- TaNbO5 (P2/m), -1.5% biaxial strain in the (010) plane: PBEsol atomic volume 12 Å³ per atom
- AlGaN2 (P3m1), -1% uniaxial deformation along [1-100]: PET-MAD-S 1.6 (machine-learned potential) energy relative to the unstrained structure 1.149 meV per atom, uniaxial stress (+ tensile, − compressive) -3.246 GPa
- NbBr5 (I4/m): PBE+D3(BJ) (remark: doubtful) harmonic mean of the directional hole effective masses 1.911 m0
- SnHfTa2S4 (P-6m2): PBEsol atomic volume 19 Å³ per atom